crystal & system & theory & remark & E(adsorbed products) − E(separated reactants) [eV] \\
\hline
a-HfO$_2$ with a surface OH coverage of 6.7 per nm² & reaction Hf(NMe2)4 → HfC8H24N4(H)* (in which the surface's O-H bond parts, with what it took from the surface in brackets; Hf(NMe2)4 = tetrakis(dimethylamido)hafnium) at a full inhibitor layer of butyl(dimethylamino)dimethylsilane (bound by SiMe2(nBu)(NMe2) + H* → SiC6H15* + C2H7N; 2.5 per nm²), supercell area of 1.19 nm² & HSE06-D3(BJ)//r2SCAN+rVV10 & not checked against measurements; a product has no bond to the surface, and might desorb; one patch of a glass that a learned potential made & -0.04 \\